{"formula": "amorphous In-Ga-Zn oxide (In:Ga:Zn = 1:4:1)", "case": "Ga atom (bonded to 4 O; 3.07 Å from the defect) at an O vacancy (charge +2; the missing O was bonded to 1 In and 2 Ga; nearest metals Ga at 2.6 Å, In at 2.7 Å, Ga at 3.1 Å, Ga at 3.3 Å and Zn at 3.4 Å)", "xc": "r2SCAN", "remark": "such values missed their lab check; a learned potential made the glass; includes a lasting rearrangement of the glass", "quadrupole coupling C_Q of ⁷¹Ga [MHz]": 11.9, "field-gradient asymmetry η": 0.80}
{"formula": "amorphous InGaZnO4 of low density (5.53 g/cm³)", "case": "Ga atom (bonded to 4 O at 1.85 to 1.92 Å), defect-free, quenched sample 2", "xc": "HSE06 on r2SCAN geometries", "remark": "such values missed their lab check; a learned potential made the glass", "quadrupole coupling C_Q of ⁷¹Ga [MHz]": -15.0}
{"formula": "amorphous In-Ga-Zn-O (In:Ga:Zn = 2:2:1)", "case": "Ga atom (bonded to 5 O; to 4 O without the defect; 2.50 Å from the defect) at interstitial H (charge -1; as a hydroxyl; nearest metals Zn at 2.5 Å, Ga at 2.5 Å, In at 2.8 Å, Zn at 2.8 Å and In at 3.0 Å)", "xc": "r2SCAN", "remark": "such values missed their lab check; a learned potential made the glass; metals trap two of the electrons, and in HSE06 such forms are almost never as stable as charge +1; the sign means little, as η is near 1", "quadrupole coupling C_Q of ⁷¹Ga [MHz]": 10.9, "field-gradient asymmetry η": 0.94}
{"formula": "amorphous In-Ga-Zn-O (In:Ga:Zn = 3:1:1)", "case": "Ga atom (bonded to 5 O; 3.96 Å from the defect) at an O vacancy holding two H (charge +2; as one H on metal and a hydroxyl; the missing O was bonded to 3 In; nearest metals In at 1.8 Å, In at 2.5 Å, In at 2.7 Å, Zn at 3.3 Å and In at 3.5 Å)", "xc": "LAK on r2SCAN geometries", "remark": "such values missed their lab check; a learned potential made the glass", "quadrupole coupling C_Q of ⁷¹Ga [MHz]": 12.6}
{"formula": "a-In-Ga-O (cation ratio In:Ga = 1:2)", "case": "Ga atom (bonded to 4 O at 1.81 to 1.90 Å) (the higher in coupling of 2 such), pristine, quenched model 1", "xc": "HSE06 on r2SCAN geometries", "remark": "such values missed their lab check; a learned potential made the glass", "quadrupole coupling C_Q of ⁷¹Ga [MHz]": 16.0}
{"formula": "a-Ga-Zn-O (cation ratio Ga:Zn = 2:1)", "case": "Ga atom (bonded to 5 O; 2.89 Å from the defect) at interstitial H (charge -1; as H on metal; nearest metals Ga at 1.6 Å, Ga at 2.1 Å, Ga at 2.9 Å, Zn at 3.1 Å and Zn at 3.2 Å)", "xc": "LAK on r2SCAN geometries", "remark": "such values missed their lab check; a learned potential made the glass; usually not the lowest form at this charge; includes a lasting rearrangement of the glass", "quadrupole coupling C_Q of ⁷¹Ga [MHz]": -23.9}
{"formula": "a-Ga-Zn-O (cation ratio Ga:Zn = 5:1)", "case": "Ga atom (bonded to 4 O; 3.74 Å from the defect) at interstitial H (charge -1; as H on metal; nearest metals Ga at 1.6 Å, Ga at 2.5 Å, Ga at 2.8 Å, Ga at 3.0 Å and Ga at 3.3 Å)", "xc": "LAK on r2SCAN geometries", "remark": "such values missed their lab check; a learned potential made the glass; usually not the lowest form at this charge", "quadrupole coupling C_Q of ⁷¹Ga [MHz]": -18.0}
{"formula": "amorphous In-Ga-Zn-O (In:Ga:Zn = 3:1:2)", "case": "Ga atom (bonded to 4 O; 3.21 Å from the defect) at an O vacancy holding one H (charge +1; as H on metal; the missing O was bonded to 1 In, 1 Ga and 2 Zn; nearest metals Zn at 2.0 Å, Zn at 2.0 Å, In at 2.5 Å, Ga at 2.9 Å and Ga at 3.2 Å)", "xc": "HSE06 on r2SCAN geometries", "remark": "such values missed their lab check; a learned potential made the glass", "quadrupole coupling C_Q of ⁷¹Ga [MHz]": 11.5}
{"formula": "amorphous In-Ga-Zn-O (In:Ga:Zn = 2:1:1)", "case": "Ga atom (bonded to 6 O; 3.95 Å from the defect) at an O vacancy holding two H (charge 0; as two H on metals; the missing O was bonded to 1 In, 1 Ga and 2 Zn; nearest metals In at 1.9 Å, Ga at 2.0 Å, Zn at 2.1 Å, Zn at 2.2 Å and Zn at 3.6 Å)", "xc": "LAK on r2SCAN geometries", "remark": "such values missed their lab check; a learned potential made the glass", "quadrupole coupling C_Q of ⁷¹Ga [MHz]": -15.6}
{"formula": "a-In-Ga-O (cation ratio In:Ga = 1:1)", "case": "Ga atom (bonded to 4 O; 3.56 Å from the defect) at interstitial H (charge -1; as a hydroxyl; nearest metals Ga at 2.5 Å, In at 2.7 Å, Ga at 2.8 Å, In at 3.1 Å and Ga at 3.3 Å)", "xc": "LAK on r2SCAN geometries", "remark": "such values missed their lab check; a learned potential made the glass; it may ionize in a larger cell; metals trap two of the electrons, and in HSE06 such forms are almost never as stable as charge +1; includes a lasting rearrangement of the glass; the sign means little, as η is near 1", "quadrupole coupling C_Q of ⁷¹Ga [MHz]": 6.9}
{"formula": "amorphous Ga2O3", "case": "Ga atom (bonded to 6 O at 1.91 to 2.30 Å), defect-free, quenched sample 3", "xc": "r2SCAN with semicore states", "remark": "such values missed their lab check; a learned potential made the glass", "quadrupole coupling C_Q of ⁷¹Ga [MHz]": 22.1}
{"formula": "amorphous In-Ga-Zn-O (In:Ga:Zn = 1:3:2)", "case": "Ga atom (bonded to 5 O; to 4 O without the defect; 3.90 Å from the defect) at an O vacancy holding one H (charge +1; as H on metal; the missing O was bonded to 3 Ga; nearest metals Ga at 1.7 Å, Ga at 2.0 Å, Ga at 2.2 Å, Ga at 3.5 Å and Ga at 3.5 Å)", "xc": "r2SCAN", "remark": "such values missed their lab check; a learned potential made the glass; the sign means little, as η is near 1", "quadrupole coupling C_Q of ⁷¹Ga [MHz]": 24.9, "field-gradient asymmetry η": 0.91}